Calculated properties

reaction IrCp(CO)2* → IrCp(CO)* + CO* on Ir(111) precovered with 5.6 NH per nm², 1.61 nm² cell; rev-vdW-DF2 (remark: the layer has a lower arrangement that the search missed; counts from the reactant's rearranged layer; the top may be too high, as its layer is in a higher form than the reactant's; the search may have missed a lower arrangement of the layer); Ir-C bond length in the transition state (breaking bond) 3.00 Å; imaginary frequency of the transition state (magnitude, rigid slab) 52 1/cm; transition-state net Bader charge of the adsorbate -0.26 e; ΔZPE‡ (forward) 0.00 eV